First-principles data

With r2SCAN, we obtain for the (001) surface of LaNi4Sn (space group Cmmm) (ending in Ni2Sn over LaNi2 and, on the other side, ending in LaNi2 over Ni2Sn) a mean E_surf of 1.51 J/m² and a mean surface stress (f_xx + f_yy)/2 (tension positive) of 2.4 N/m.

With r2SCAN, we obtain for a (11-20)-oriented Ge2 La6 S14 Zn1 surface (space group #143) (top layer La, then La and S and, on the other side, top layer La, then LaS) a mean E_surf of 0.77 J/m², a depth of empty surface states below the conduction band minimum of 0.61 eV and a mean surface stress (f_xx + f_yy)/2 (tension positive) of 0.3 N/m.

Calculations on the (10-11) surface of HoAl3(BO3)4 (space group R32) (ending in O over O and B and, on the other side, ending in O over O and Al) with r2SCAN yield a mean E_surf of 1.03 J/m², an occupied surface-state energy relative to the VBM of 1.07 eV, a depth of empty surface states below the conduction band minimum of 0.21 eV and a mean surface stress (f_xx + f_yy)/2 (tension positive) of 3.1 N/m.

Calculations on a (110)-oriented L12 ScAl3 surface (space group #221) (top layer ScAl, then 2 Al and, on the other side, top layer 2 Al, then ScAl) with r2SCAN yield a mean E_surf of 1.58 J/m² and a mean surface stress (f_xx + f_yy)/2 (tension positive) of 1.4 N/m.

With r2SCAN, we obtain for a (011)-oriented Ir1 Ti2 V1 surface (space group #40) (top layer Ti, then TiVIr and, on the other side, top layer Ti2Ir, then V) a mean E_surf of 2.52 J/m² and a mean surface stress (f_xx + f_yy)/2 (tension positive) of 1.6 N/m.

Calculations on a (110)-oriented Ga3 Nd5 surface (space group #140) (top layer 2 Nd, then Nd2Ga2 and, on the other side, top layer Ga, then Nd4Ga2) with r2SCAN yield a mean E_surf of 1.08 J/m² and a mean surface stress (f_xx + f_yy)/2 (tension positive) of 0.8 N/m.

With r²SCAN+rVV10, we obtain for a (30-1)-oriented ordered ZnTe0.5Se0.5 surface (space group #8) (top layer ZnTeSe (out of Zn3Te2Se2), then Zn and, on the other side, top layer Zn2TeSe (out of Zn3Te2Se2), then Zn) a mean E_surf of 0.56 J/m², an occupied surface-state energy relative to the VBM of 0.59 eV, a depth of empty surface states below the conduction band minimum of 0.15 eV and a mean surface stress (f_xx + f_yy)/2 (tension positive) of 0.4 N/m.

Calculations on a (101)-oriented P1 Pd5 Zn1 surface (space group #123) (top layer Pd, then Pd and ZnP and, on the other side, top layer Pd, then Pd and Pd) with r2SCAN yield a mean E_surf of 1.51 J/m² and a mean surface stress (f_xx + f_yy)/2 (tension positive) of 1.8 N/m.

Calculations on the (110) surface of FeNi7 (space group Fm-3m) (ending in FeNi3 over 4 Ni and, on the other side, ending in 4 Ni over FeNi3) with r2SCAN yield a mean E_surf of 2.54 J/m² and a mean surface stress (f_xx + f_yy)/2 (tension positive) of 1.6 N/m.

Calculations on the (010) surface of AgAu3Zn2 (space group Cmmm) (ending in Zn over Au and, on the other side, ending in AgAu over Zn) with r2SCAN yield a mean E_surf of 0.93 J/m² and a mean surface stress (f_xx + f_yy)/2 (tension positive) of 2.4 N/m.

Calculations on a (10-11)-oriented O6 Pd1 Sr4 surface (space group #167) (top layer O, then 2 Sr and, on the other side, top layer Sr, then O) with r2SCAN yield a mean E_surf of 1.23 J/m², an occupied surface-state energy relative to the VBM of 0.36 eV, a depth of empty surface states below the conduction band minimum of 0.78 eV and a mean surface stress (f_xx + f_yy)/2 (tension positive) of 0.7 N/m.

With r2SCAN, we obtain for a (10-11)-oriented C1 N2 Ta6 surface (space group #162) (top layer Ta, then Ta, Ta and N and, on the other side, top layer Ta, then N, Ta and C) a mean E_surf of 3.01 J/m² and a mean surface stress (f_xx + f_yy)/2 (tension positive) of 0.7 N/m.

Calculations on the (001) surface of Mg2CdZn2Te5 (space group I-4m2) (ending in half a plane of Zn over Te and Mg and, on the other side, ending in half a plane of Zn over Te and Cd) with r²SCAN+rVV10 yield a mean E_surf of 0.47 J/m² and a mean surface stress (f_xx + f_yy)/2 (tension positive) of -0.2 N/m.

With r²SCAN+rVV10, we obtain for a (101)-oriented Ba10 Bi4 O3 surface (space group #139) (top layer BaO, then Ba, BaO and Ba and, on the other side, top layer Ba, then Bi) a mean E_surf of 0.52 J/m² and a mean surface stress (f_xx + f_yy)/2 (tension positive) of 0.8 N/m.

Calculations on a (20-1)-oriented Cr2 Mn1 Se4 surface (space group #12) (top layer Se, then Cr, Se and Mn and, on the other side, top layer Se, then Cr) with r2SCAN yield a mean E_surf of 0.41 J/m² and a mean surface stress (f_xx + f_yy)/2 (tension positive) of 0.7 N/m.

Calculations on a (001)-oriented double perovskite Sr2ScNbO6 surface (space group #14) (top layer 2 O, then ScNb and, on the other side, top layer Sr2O2, then 2 O) with r2SCAN yield a mean E_surf of 1.24 J/m², an occupied surface-state energy relative to the VBM of 0.89 eV and a mean surface stress (f_xx + f_yy)/2 (tension positive) of 1.3 N/m.

With r2SCAN, we obtain for a (10-10)-oriented B1 Fe1 V1 surface (space group #189) (top layer Fe, then B and, on the other side, top layer B1 Fe1 V1, then Fe) a mean E_surf of 3.52 J/m² and a mean surface stress (f_xx + f_yy)/2 (tension positive) of 2.5 N/m.

Calculations on a (0001)-oriented Fe5 Ge1 surface (space group #164) (top layer Fe, then Fe and Fe and, on the other side, top layer Ge, then Fe) with r2SCAN yield a mean E_surf of 2.05 J/m² and a mean surface stress (f_xx + f_yy)/2 (tension positive) of 1.8 N/m.

With r2SCAN, we obtain for a (100)-oriented Ba1 O6 Sr1 Ti2 surface (space group #123) (top layer BaSrO2, then Ti2O4 and, on the other side, top layer Ti2O4, then BaSrO2) a mean E_surf of 1.18 J/m², an occupied surface-state energy relative to the VBM of 1.17 eV and a mean surface stress (f_xx + f_yy)/2 (tension positive) of 2.2 N/m.

With r²SCAN+rVV10, we obtain for a (001)-oriented Hg1 Mg2 Se4 Zn1 surface (space group #121) (top layer half a plane of HgZn, then 2 Se) a mean E_surf of 0.64 J/m² and a mean surface stress (f_xx + f_yy)/2 (tension positive) of 0.0 N/m.

Calculations on a (0001)-oriented Au1 In2 Pt1 surface (space group #164) (top layer In, then Pt and, on the other side, top layer Au, then In) with r2SCAN yield a mean E_surf of 1.18 J/m² and a mean surface stress (f_xx + f_yy)/2 (tension positive) of 0.6 N/m.

With r2SCAN, we obtain for a (110)-oriented Ag1 As3 Ge2 surface (space group #9) (top layer Ag, then As and, on the other side, top layer As, then Ag) a mean E_surf of 0.64 J/m² and a mean surface stress (f_xx + f_yy)/2 (tension positive) of -0.1 N/m.

Calculations on a (001)-oriented Te3 Tl2 surface (space group #15) (top layer Te, then Tl and, on the other side, top layer Te, then Te and Tl) with r²SCAN+rVV10 yield a mean E_surf of 0.32 J/m² and a mean surface stress (f_xx + f_yy)/2 (tension positive) of 0.3 N/m.

With r2SCAN, we obtain for a (010)-oriented Ca1 Ir2 O6 surface (space group #62) (top layer CaO2, then O and, on the other side, top layer O, then O and 2 Ir) a mean E_surf of 1.21 J/m² and a mean surface stress (f_xx + f_yy)/2 (tension positive) of -0.2 N/m.